First-principles data

1. Y2Mo2Ge2C in C2/m, (100) face, 4.6 Å slab: r2SCAN meta-GGA average nearest-neighbor distance ⟨d_NN⟩ 2.246 Å, z_max − z_min of the slab's atomic positions 3.428 Å, closest atom–atom distance 1.918 Å